- substrate-free HfO2 film 5 cation layers thick, cut parallel to the (-111) plane of the monoclinic P21/c crystal, 2 F in place of one O, substitution density 2 per 44 Å² on each surface: r2SCAN+rVV10 (remark: not checked against measurements) vertical distance from cation layer 1 to cation layer 2, counted from the surface and averaged over the upper and lower faces 3.142 Å, vertical distance from cation layer 2 to cation layer 3, counted from the surface and averaged over the upper and lower faces 3.140 Å
- vacuum-separated ZrO2 (101) slab containing 8 cation planes and constructed from the non-centrosymmetric orthorhombic structure (space group Pca2_1), bulk P along [001], 3 surface oxygen per face per 37 Å² cell replaced, each by 2 fluorine atoms: r2SCAN+rVV10 (remark: not checked against measurements; it may have no barrier to the lower form; only metastable) interlayer separation Δz between cation planes 1 and 2 (plane 1 at the positive polar surface) 1.790 Å, interlayer separation Δz between cation planes 2 and 3 (plane 1 at the positive polar surface) 1.977 Å, interlayer separation Δz between cation planes 3 and 4 (plane 1 at the positive polar surface) 1.784 Å, interlayer separation Δz between cation planes 4 and 5 (plane 1 at the positive polar surface) 1.837 Å, interlayer separation Δz between cation planes 5 and 6 (plane 1 at the positive polar surface) 1.877 Å, interlayer separation Δz between cation planes 6 and 7 (plane 1 at the positive polar surface) 1.877 Å